Crystal, Symmetry, Case, Functional, Remark, Result
RhSi (rhodium monosilicide), Pnma, zinc replacing rhodium (Zn_{Rh}), PBEsol on r²SCAN geometries, not checked against measurements, solution energy (against bulk Zn and bulk Rh) 2.10 eV
Ge dangling bond with three Ge back-bonds in the near-interface region of Ge(001) covered by SiO2, -, "1.1 Å into the Ge from interface 2, total charge +1, reaction: Ge-H + H on an anion → bare Ge + H2", r²SCAN + transition-state theory with a kT/h prefactor, one path at one site in one model; the reactants have a lower arrangement; r2SCAN's zero-point terms may not suit the hybrids; not checked against measurements, log10 of the zero-point-corrected forward rate per second (at 125 °C) 7.3; log10 of the zero-point-corrected forward rate per second (at 400 °C) 9.8
silicon cluster Si(SiH3)F2-H: Si-H cleavage by aqueous OH⁻ with N(CH3)4⁺, -, "extra explicit H2O: 3, etchant: 1 mol/L, preassociated, mechanism: associative", r²SCAN-D4/SMD//B3LYP-D4, this method missed its lab check, "Gibbs energy of the reactant complex relative to the separated reactants (25 °C) 25.9 kJ/mol; Gibbs energy of the first intermediate relative to the separated reactants (adduct, 25 °C) -56.7 kJ/mol; Gibbs energy of the second intermediate relative to the separated reactants (with the bond broken and a new group on the center, 25 °C) -7.6 kJ/mol; Gibbs energy of the product complex relative to the separated reactants (25 °C) -145.5 kJ/mol"
β-Si3N4(0001) with surface group densities of 6.0 nm⁻² for NH2 and 6.0 nm⁻² for NH, -, "etch step (*N)2(*NH)SiCl + HF(g) → (*N)(*NH)SiClF + *NH (HF breaking the Si-N back bond (to *N)), 1.50 nm² slab model", rev-vdW-DF2//r²SCAN+rVV10, r2SCAN+rVV10 missed its lab check on barriers; a higher saddle may lie on the way; the saddle covers only a later part of the step; the saddle covers only part of the step, reverse barrier 0.54 eV
CHCNH2 on the (101) face of Al/Cu-terminated θ-CuAl2, -, -, optB88-vdW//rev-vdW-DF2, the same calculation in rev-vdW-DF2 missed its lab check, "adsorption energy (negative if bound) -2.55 eV; formation energy (against CH4(g), NH3(g) and H2(g)) 2.49 eV"
(101)-oriented alpha-cristobalite SiO2 with a silanol number of 4.9 OH/nm2 (all single silanols), -, "reaction O-Ti(OMe)3* + H2O → O-Ti(OH)(OMe)2* + MeOH (co-reactant's ligand exchange; following O-H* + Ti(OMe)4 → O-Ti(OMe)3* + MeOH; the grafted Ti is bonded to one O and one OH of the surface), lateral cell size 1.63 nm²", rev-vdW-DF2//r²SCAN+rVV10, r2SCAN+rVV10 missed its lab check on barriers, "activation barrier (from the adsorbed state) 0.31 eV; transition-state energy (relative to the separated reactants) -0.41 eV; reverse barrier (from the adsorbed products) 0.16 eV; overall barrier (largest rise from any state to a later one, desorption included) 0.85 eV"
hydroxylated (0001) surface of hexagonal La2O3 with 10.0 OH groups per nm², -, "reaction OH* + phenol → OPh* + H2O (surface group's replacement), lateral cell area of 1.20 nm²", r²SCAN+rVV10, the product isn't quite the equation's, zero-point correction to the reaction energy (from the separated reactants to the separated products) -0.08 eV
theta-aluminium oxide, -, "magnesium–nitrogen defect pair (Mg_{Al}–N_{O}), charge +1, spin 1/2, on the O site with 3 Al at a mean 1.83 Å and the Al site with 6 O at a mean 1.93 Å, about C1 symmetry, nucleus: Al with 5 O at 1.87 to 1.93 Å and 1 N at 2.10 Å, 2.1 Å from the atom with the most spin", r²SCAN on HSE06 geometries, -, quadrupole coupling eQVzz/h of ²⁷Al 3.27 MHz; net spin on the atom (in its Voronoi cell) -0.002 electrons
single Ba impurity in porous organosilicate glass (SiCOH) with methyl groups numbering two-thirds of the Si atoms, -, "charge state +1, EF at midgap, averaged over the lowest-energy site of each cell", DFT-r2SCAN, not checked against measurements; the glass is a bond-switching model, solution energy (against bulk Ba) -0.72 eV; solution energy (against a free Ba atom) -2.73 eV
"Mo(110), with half a layer of O in threefold hollows (2×1)", -, "C atom (in C3H7O; bonded to H, O and 2 C) of reacted Ti(OiPr)4 (split into C9H21O3Ti (on Mo and O) and C3H7O (on Mo)), coverage 0.55 per nm²", r²SCAN ΔSCF on r²SCAN+rVV10 geometries, "its lab check passed, but had no case like this; other products may be lower", "core-level C 1s binding energy (from the Fermi level, calibrated to one measured line) 286.18 eV"
OH-terminated amorphous HfO2 (6.7 OH nm⁻²), -, "C atom (bonded to 2 H and 2 C; one of 2 alike) of intact adsorbed BuNH2, surface coverage 0.84 nm⁻²", PBEsol ΔSCF on r²SCAN+rVV10 geometries, "not checked against measurements; one small patch, and a learned potential made the glass", "core-level C 1s binding-energy shift (relative to C bonded to 2 H and 2 C in gaseous BuNH2, a mean over 2 such atoms) -0.92 eV"
"Ge-Si bond breaking by acid hydrolysis (H3O⁺, aqueous) in the Ge(SiH3)3-SiH3 cluster model of SiGe", -, "3 extra explicit H2O, [etchant] = 1 M, dissociative mechanism", LC-ωPBE-D3(BJ)/SMD//B3LYP-D4, this method missed its lab check, "Gibbs energy of the reactant complex relative to the separated reactants (25 °C) 31.5 kJ/mol; Gibbs energy of the first transition state relative to the separated reactants (Ge-Si breaks and 2 H transfers, 25 °C) 216.8 kJ/mol; Gibbs energy of the intermediate relative to the separated reactants (with the bond broken and nothing in its place, 25 °C) 174.2 kJ/mol; Gibbs energy of the second transition state relative to the separated reactants (Ge-O forms, 25 °C) 199.7 kJ/mol; Gibbs energy of the product complex relative to the separated reactants (25 °C) 65.9 kJ/mol"
a-InGaZnO (In:Ga:Zn = 1:4:1), -, "In atom (bonded to 6 O; 3.58 Å from the defect) at interstitial H (charge -1; as H on metal; nearest metals Ga at 1.8 Å, In at 1.9 Å, Ga at 2.8 Å, Ga at 3.0 Å and Zn at 3.2 Å)", DFT-r2SCAN, "such values missed their lab check, which had only other elements; a learned potential made the glass; usually not the lowest form at this charge", quadrupole coupling C_Q of ¹¹⁵In 178 MHz; field-gradient asymmetry η 0.17
"Br-covered Rh(111) at a coverage of 16.1 Br atoms/nm², starting from the clean surface", -, "removal of one surface atom as RhBr3(g), A = 0.75 nm² per surface cell", r²SCAN+rVV10, "not checked against measurements; a rebuilt layer, which a real surface needn't reach; an upper bound; r2SCAN+rVV10's magnetism here may be an artefact", "removal energy (at the easiest site found, with any ligands taken from the surface) 2.93 eV"
Fe(C7H4F6P)2 crystal, -, C2/c molecular crystal with 2 formula units in the primitive unit cell, rev-vdW-DF2, this method missed its lab check on differences between like compounds; this functional's sublimation energies depend on the pseudopotentials, static sublimation energy (no vibrations) 115.8 kJ/mol; sublimation enthalpy at 298 K 111.0 kJ/mol; energy to separate the crystal into unrelaxed molecules 121.6 kJ/mol; energy change of a free molecule on relaxing from its shape in the crystal -5.8 kJ/mol
CH3OH* → CH3O* + H* on Ir(111) precovered with 2.9 PF3/nm², -, lateral cell area: 1.03 nm², harmonic transition-state theory on RPBE//rev-vdW-DF2, any barrier to entering the layer is left out, "log10 of the reaction probability per collision from the gas (300 °C, if the layer doesn't block it) -12.5"
(001)-oriented polar orthorhombic Hf0.5Zr0.5O2 (space group Pca2_1) between short-circuited titanium-terminated TiN(111) electrodes, -, "8-cation-plane film, ordered alloy, TiN (rock salt) strained in-plane to the film, abrupt interfaces, single domain, P referenced to cubic fluorite, Ta replacing the metal in the electrode's interfacial plane at the top interface, P pointing away from the top interface", TASK on r²SCAN+rVV10 geometries, not checked against measurements; the film became distorted at an interface; the reference film became distorted at an interface, shift of the top interface's electron barrier from the unmodified interface's 0.07 eV
4H-carborundum, -, "interstitial platinum (Pt_{i}), 4H polytype, charge +1, spin 1/2, about C1 symmetry, nucleus: C with 4 Si at 1.84 to 2.04 Å and 1 Pt at 2.18 Å, 3.38 Å from the atom with the most spin", PBEsol on HSE06 geometries, -, isotropic ¹³C hyperfine coupling a 1.53 MHz; axial ¹³C hyperfine coupling b (A∥ = a + 2b) 5.83 MHz; net spin on the atom (in its Voronoi cell) 0.057 electrons
the reaction SiH2Cl2* → SiHCl2* + H* on Ru/Si-terminated CsCl-type RuSi(110) precovered with 2.1 tmm per nm², -, "0.97 nm² cell, tmm: trimethylenemethane", harmonic transition-state theory on r²SCAN+rVV10//rev-vdW-DF2, "the same calculation in rev-vdW-DF2 missed its lab check on clean surfaces' barriers; the surface itself rearranges; the layer rearranges into a higher form than its reference, and a lower one may exist; an adsorbed state may be short-lived; it may split as it lands", log10 of the forward rate constant in s⁻¹ (200 °C) 10.8; log10 of the forward rate constant in s⁻¹ (300 °C) 11.2; log10 of the forward rate constant in s⁻¹ (400 °C) 11.6
otherwise H-covered Si(110), -, "band of the twist of SiH2 bonded to C and Ge (mixed with the rock of CH3 bonded to Si; one mode per cell) at the reacting site after the step SiH3CH3(g) → SiH2CH3* + H* (at two bonded surface atoms (bare Ge and bare Ge)), 1.3 nm² cell", DFT-PBEsol, "not checked against measurements; the product may have lower forms; rough, from few k-points", "infrared intensity (per cell, summed over both in-plane directions) 23 km/mol"
non-crystalline In-Zn oxide of metal composition In:Zn = 2:1, -, "Zn atom (bonded to 4 O; 3.32 Å from the defect) at an O vacancy (charge +2; the missing O was bonded to 3 In; nearest metals In at 2.0 Å, In at 2.3 Å, Zn at 3.3 Å, In at 3.3 Å and In at 3.6 Å)", LAK on r²SCAN geometries, such values missed their lab check; a learned potential made the glass; the structure isn't a minimum in HSE06; includes a lasting rearrangement of the glass, quadrupole coupling C_Q of ⁶⁷Zn -17.0 MHz
P-doped 2H-WSe2 (P63/mmc) with 2.08% of Se sites substituted (6.7×10²⁰ cm⁻³), -, "layered bulk crystal, periodic neutral dopants, pristine r2SCAN+rVV10 cell, no SOC", TASK on r²SCAN+rVV10 geometries, the same calculation in HSE06 missed its lab check, optical effective mass along c (undoped host with as many holes in rigid bands) 1.18 m_e; optical effective mass perpendicular to c (undoped host with as many holes in rigid bands) 0.708 m_e
"fragmentation of surface-bound SiH3N(C(CH3)(NCH(CH3)2))(CH(CH3)2) into the adsorbates N,N'-diisopropylacetamidinate and SiH3 on the cobalt/silicon-terminated (110) face of CoSi2", -, "iPr-amd: N,N'-diisopropylacetamidinate", RPBE//rev-vdW-DF2, "the path may rise further; it probably has a faster way to split; only an estimate, as no saddle converged", energy of the transition state relative to the gas-phase reactant 1.52 eV
amorphous As2Se3, -, "reaction As-As + H2 → As-H + H-As of one molecule with one As-As bond, at one 2.54 Å bond picked for a low transition state, with the attacked As bonded to 2 Se and 1 As, and the leaving As to 2 Se and 1 As at angles of 84° and 99° to the bond, with the molecule beside it, before it reacts", r²SCAN+rVV10, a learned potential made the glass, Bader charge of the attacked As 0.36 e; Bader charge of the leaving As 0.33 e; Bader charge of the molecule's attacking H -0.03 e; Bader charge of the transferred H 0.00 e
amorphous In-Ga oxide (In:Ga = 1:2), -, "Ga atom (bonded to 5 O at 1.86 to 2.12 Å), defect-free, quenched sample 4", HSE06 on r²SCAN geometries, such values missed their lab check; a learned potential made the glass, quadrupole coupling C_Q of ⁷¹Ga -25.0 MHz
Al7GaN8, Cm, "palladium replacing aluminum (Pd_{Al}), alloy with ordered site occupancy, 2a crystallographic site with 4 adjacent nitrogen atoms, 1.90 Å away on average", DFT-r2SCAN, -, "distance from the Pd atom to its nearest neighbour, N (charge -1) 2.15 Å; displacement of the Pd atom from the lattice site (charge -1) 0.03 Å; distance from the Pd atom to its nearest neighbour, N (charge -2) 2.17 Å; displacement of the Pd atom from the lattice site (charge -2) 0.34 Å; distance from the Pd atom to its nearest neighbour, N (charge -3) 2.19 Å; displacement of the Pd atom from the lattice site (charge -3) 0.41 Å"
"hydroxylated anatase TiO2(001), with 4.7 terminal OH per nm²", -, "Cl atom (in Cl3Zr; bonded to Zr; accepting an H bond from O; one of 3 alike) of the adsorbed product of the step O-H* + ZrCl4 → O-ZrCl3* + HCl, coverage 0.78 per nm²", PBEsol ΔSCF on r²SCAN+rVV10 geometries, not checked against measurements; the real surface's full reconstruction is left out; the product may have lower forms, core-level Cl 2p3/2 binding-energy shift (relative to Cl bonded to Zr in gaseous ZrCl4) -1.85 eV
α-molybdenum(IV) telluride, -, "strontium replacing molybdenum (Sr_{Mo}), optimal growth conditions for doping, Sr at -4.04 eV and Mo at -0.92 eV on a chemical-potential scale where the pure elements are 0", r²SCAN+rVV10 with HSE06 band edges, a lower state may be missing; not checked against measurements, formation energy with Fermi level at valence band top (charge -3) 7.35 eV; formation energy with Fermi level at valence band top (charge -4) 8.79 eV
surface decomposition of COH* to CO* + H* on the Al termination of Ni2Al3(10-11), -, -, harmonic transition-state theory on optB88-vdW//rev-vdW-DF2, the same calculation in rev-vdW-DF2 missed its lab check on barriers, "log10 of the forward rate constant in s⁻¹ (200 °C) -0.1; log10 of the forward rate constant in s⁻¹ (300 °C) 2.1; log10 of the forward rate constant in s⁻¹ (400 °C) 3.6; log10 of the backward rate constant in s⁻¹ (300 °C, per site at unit coverages) -4.5"
zinc-blende indium monophosphide, -, "beryllium–oxygen defect pair (Be_{In}–O_{P}), charge 0, C3v symmetry, local vibrational mode: the 2nd highest of 8, 2-fold degenerate", DFT-r2SCAN, -, "harmonic wavenumber 411 cm-1; harmonic wavenumber (64-site cell, one k-point) 416 cm-1; harmonic wavenumber (¹⁸O in place of ¹⁶O at the defect's O) 390 cm-1"
orthorhombic Hf0.5Zr0.5O2(100) on amorphous SiO2, -, O atom (bonded to 1 Si at 1.60 Å and 1 Hf at 2.03 Å with an angle of 100°; 4.4 Å from the defect's centre; 0.7 Å into the amorphous SiO2 from the interface) at an O vacancy (charge 0; 0.6 Å into the amorphous SiO2 from the interface) in a stack, r²SCAN ΔSCF on HSE06 geometries, atoms' shifts narrowly missed their lab check; one small model of the interface; the alloy is an ordered stand-in; includes a wider rearrangement of the stack, core-level O 1s binding-energy shift (relative to the same atom without the defect) 0.00 eV
TiC, Fm-3m, "Cl trapped at a vacancy of Ti, Cl next to 5 Ti and 6 C, host C displaced off the lattice sites, including the vacancy's formation, Cl taken from Cl2 gas, removed Ti referred to the pure element", PBEsol on rescaled r²SCAN geometries, not checked against measurements, solution energy (without zero-point energy) 5.26 eV; solution energy (with zero-point energy from r2SCAN) 5.31 eV